Computed values

At the PW91 level, substitutional tellurium on the chlorine site in rock-salt caesium chloride (Fm-3m) (1 in every 16 substituted) (remark: doubtful: it includes the strain energy of another functional's geometry) shows a ΔE_sub of 3.58 eV.